First-principles data

Calculations on Ge2STe [Pm] (+3% shear strain between [001] and [010]) with PBEsol yield an E_strained − E_unstrained of 0.697 meV atom⁻¹ and a stress in shear of 0.308 GPa. Calculations on rock-salt CsCl [Fm-3m] with LDA yield a ΔHf of -2.14 eV per atom. Experiment gives CsCl (Pm-3m) a formation enthalpy of -104 kcal/mol. With PBE, we obtain for Cd₄Cu₅Co₃Sr₃ [P6₃mc] a highest spin moment of any atom of 1.290 Bohr magnetons. Calculations on Ta2Nb3N5 [C2/m] (at 2 GPa) with PBEsol yield an average volume per atom of 10.5 Å³ per atom. With PET-OMat-S (machine-learned potential), we obtain for WTiK₂O₆ [P4/mmm] (remark: without LO-TO splitting) a highest Γ-point phonon frequency of 776 cm⁻¹. Calculations on AlGaInP₃ [P3m1] with PBEsol yield a computed energy band gap of 1.13 eV. Calculations on Ni3Cu3Sn2 [Pmm2] with PBE (remark: doubtful: it includes the strain energy of another functional's geometry) yield a ΔHf of 0.01 eV per atom. Calculations on Pb₇Zr₁₀ [P-31m] with SCAN yield a D(E) averaged from about 0.4 eV below to about 0.4 eV above EF of 0.623 states/eV per atom.